Simulation summary

At the RPBE on r²SCAN geometries level, vacancy-assisted lanthanum migration in OsAl [No. 221] (starting from La on Os's site and a vacancy of Os, whose lowest pair has La moved to Al's site) (remark: the same calculation in r2SCAN missed its lab check; an upper bound) shows an activation energy of diffusion at a fixed vacancy concentration of 2.38 eV.
According to DFT-r2SCAN, vacancy-assisted tantalum migration in RhSi (rhodium silicide) [No. 62] (on Rh's site, paired with a vacancy of Rh, axes b < a < c) (remark: this method missed its lab check; may not be converged with the cell's size; an upper bound) has an activation energy of diffusion at a fixed vacancy concentration of 2.57 eV.
At the optB86b-vdW on r²SCAN geometries level, vacancy-assisted platinum migration in TaN (tantalum nitride) [No. 187] (on N's site, paired with a vacancy of N) (remark: the same calculation in r2SCAN missed its lab check; an upper bound) shows an activation energy of diffusion at a fixed vacancy concentration of 3.08 eV.
According to RPBE on r²SCAN geometries, Mo migration by the vacancy mechanism in RuSi [Pm-3m] (on Si's site, paired with a vacancy of Si) (remark: the same calculation in r2SCAN missed its lab check; an upper bound) has an activation energy of diffusion at a fixed vacancy concentration of 2.64 eV.